First-principles data

According to mBEEF, Ba$_2$Ti$_2$O$_5$ [Pmmm, #47] has a mean density of states in a window of roughly ±0.2 eV centred on E$_F$ of 0.283 states/eV per atom and a largest single-site spin moment (m$_{max}$) of 0.314 μB.
At the r²SCAN level, BiAgSe$_2$ [P$\bar{4}$2$_1$m, #113] shows a G$_H$ of 17.04 GPa, an aggregate Young's modulus Y (VRH) of 44.98 GPa, a C$_{11}$ of 74.67 GPa, a C$_{12}$ of 50.87 GPa and a C$_{13}$ of 35.36 GPa.
According to optB88-vdW, a freestanding sheet of In$_2$O (indium suboxide) (remark: doubtful; without LO-TO splitting) has a top zone-centre optical mode of 370 1/cm.
According to GGA-PBEsol, MgSc2Fe [P4/mmm] (-2% biaxial strain in the (001) plane) has a wavenumber of the lowest-lying optical phonon at the Brillouin zone centre (negative if imaginary) of 126.5 1/cm.